[r2SCAN] orthorhombic Sn2Rh3La [Imma, orthorhombic]: interband ε2 (0.5 eV) = 74, interband ε2 (0.75 eV) = 53, interband ε2 (1 eV) = 38, interband ε2 (1.25 eV) = 32, interband ε2 (1.5 eV) = 25, interband ε2 (2 eV) = 17
[r2SCAN+rVV10] RbIn2NpI6 [R3]: site moments (Np) = 3.85 μB